Simulation summary

## Sn$_4$Ni$_3$ (#12), J ⟂ [001] within the (010) surface plane, single crystal, Fuchs-Sondheimer-type diffuse surfaces with p = 0
r²SCAN + a Boltzmann size-effect model results
remark: not checked against measurements; its bulk resistivity comes from a calculation that missed its lab check
square-wire resistivity at 295 K (5 nm wide): 84.1 μΩ cm
square-wire resistivity at 295 K (10 nm wide): 53.4 μΩ cm
square-wire resistivity at 295 K (20 nm wide): 37.7 μΩ cm

## alpha-WB (I41/amd), (100) top surface, current in that plane and perpendicular to [010], single crystal with fully diffuse surfaces
r²SCAN + a Boltzmann size-effect model results
remark: not checked against measurements; its bulk resistivity comes from a calculation that missed its lab check
square-wire resistivity at 295 K (5 nm wide): 48.7 μΩ cm
square-wire resistivity at 295 K (10 nm wide): 33.2 μΩ cm
square-wire resistivity at 295 K (20 nm wide): 25.6 μΩ cm